Calculated properties

At the HSE06 hybrid DFT level, the point defect Sb_Si in beta-Si3N4 [P6_3/m, #176] (charge +1) (remark: its small supercell probably lowers the symmetry) shows a d_Sb–N (3 nearest N) of 1.92 Å, a Sb–N stretching force constant for the 3 nearest N neighbors of 22.6 eV/Å², a d(Sb–N) for the 4th nearest N atom of 1.93 Å and a k_stretch(Sb–N) for the 4th nearest N of 21.2 eV/Å².